At the r2SCAN on HSE06 geometries level, interstitial Si in alpha-quartz SiO2 in P3221 (charge +1, spin 1/2, about C1 symmetry, nucleus: O with 3 Si at 1.74 to 1.85 Å, 1.85 Å from the atom with the most spin) (remark: the state is in doubt) shows a quadrupole coupling eQVzz/h of ¹⁷O of 5.67 MHz and a net spin on the atom (in its Voronoi cell) of 0.034 electrons.

At the r2SCAN+rVV10//rev-vdW-DF2 level, the reaction Al(acac)(CH3)* → Al(acac)* + CH3* on Ni(111) (acac: acetylacetonate) (remark: this method puts whole depositions too far uphill) shows a reaction energy (each species adsorbed separately) of 0.26 eV.

According to r2SCAN+rVV10, the reaction AsH3(g) + Cl* → AsH2* + HCl(g) (exchange with a surface group; the two bonds swap partners) at a surface Ge atom next to Ge on Cl-covered Si(001)-2×1 (2.36 nm² cell) has a zero-point correction to the activation barrier (from the adsorbed state) of -0.02 eV, a zero-point correction to the transition-state energy (relative to the separated reactants) of -0.01 eV, a zero-point correction to the adsorption energy before reaction of 0.01 eV and a zero-point correction to the reaction energy (from the separated reactants to the separated products) of 0.00 eV.

At the optB88-vdW//rev-vdW-DF2 level, CCHCHCC* dissociation into CHCC* and CHC* on the Al/Ni-terminated NiAl(110) surface (remark: not checked against measurements) shows a reaction energy (each species adsorbed separately) of 0.88 eV.

At the r²SCAN level, C interstitial at the asymmetric Σ17 (1 -5 5)/(-7 -1 1) grain boundary in bcc Mo (misorientation 61.9°) (site ranked 7 of 64 from the most stable by a learned potential, 0.71 solute atoms per nm²) shows a shortest C-Mo distance of 2.16 Å, a Bader charge of the C solute of -1.45 e and a Voronoi volume of the C solute of 10.6 Å³.

At the r²SCAN level, a Si dangling bond (backed by three Si, a centre of the Pb family) near the interface of SiO2 on pseudomorphic Si0.75Ge0.25(110) with the in-plane lattice constant of Si (0.7 Å into the Si0.75Ge0.25 from interface 2, total charge +1, reaction: Si-H + H in a bond of the channel → bare Si + H2) (remark: one path at one site in one model; the H2 is bound to the site; only H's modes are counted; the same calculation in HSE06 missed its lab check) shows a zero-point correction to the forward barrier (with hydrogen) of -0.083 eV, a zero-point correction to the forward barrier (with deuterium) of -0.058 eV, a zero-point correction to the reverse barrier (with hydrogen) of -0.054 eV, a zero-point correction to the reverse barrier (with deuterium) of -0.038 eV, a zero-point correction to the reaction energy (with hydrogen) of -0.029 eV and a zero-point correction to the reaction energy (with deuterium) of -0.020 eV.

According to harmonic transition-state theory on optB88-vdW//rev-vdW-DF2, the reaction Ru(C2H5)Cp(CO)2* → Ru(CH3CH)Cp(CO)2* + H* on Ru(10-11) (remark: the same calculation in rev-vdW-DF2 missed its lab check on barriers) has a log10 of the forward rate constant in s⁻¹ (200 °C) of 9.3, a log10 of the forward rate constant in s⁻¹ (300 °C) of 10.0, a log10 of the forward rate constant in s⁻¹ (400 °C) of 10.5, a log10 of the backward rate constant in s⁻¹ (300 °C, per site at unit coverages) of -3.6 and a log10 of the reaction probability per collision from the gas (300 °C) of 0.0.

According to r2SCAN on r2SCAN+rVV10 geometries, one triplet O2 molecule in PSG with a cation fraction P/(P + Si) of 1/9 (model Si32P4O74) (at one cell's bottleneck, in a ring of 9 Si, 1 P and 10 O atoms, centred 2.18 Å from the nearest atom of the undisturbed glass, closest contact O to O 2.55 Å) (remark: not checked against measurements; the glass is a bond-switching model; the search can miss sites where the gas takes an electron or reacts) has a barrier to permeation (highest point of the easiest path through the glass, relative to the free gas) of 0.79 eV and a barrier to diffusion (highest point of the easiest path through the glass, relative to the lowest site) of 0.86 eV.